Computed values

compound & symmetry & functional & result \\
\hline
LuP₅O₁₄ & C2/c, no. 15 & r2SCAN & number of 2p electrons per oxygen atom in filled states 4.9; oxygen 2p band centre (filled states only, valence band top at zero) -3.10 eV \\
V₃CrMn & Cmcm, no. 63 & r2SCAN & number of 3d electrons per vanadium atom in filled states 3.9; vanadium 3d band centre (filled states only, Fermi level at zero) -1.66 eV; number of 3d electrons per chromium atom in filled states 5.3; chromium 3d band centre (filled states only, Fermi level at zero) -1.70 eV; number of 3d electrons per manganese atom in filled states 5.9; manganese 3d band centre (filled states only, Fermi level at zero) -2.02 eV \\
La₄Pt₃Au₅ & Pm, no. 6 & r2SCAN & number of 5d electrons per gold atom in filled states 9.6; gold 5d band centre (filled states only, Fermi level at zero) -4.61 eV \\
Mg4Cu3 & P6/mmm & r2SCAN & number of 3d electrons per copper atom in filled states 9.8; copper 3d band centre (filled states only, Fermi level at zero) -2.92 eV \\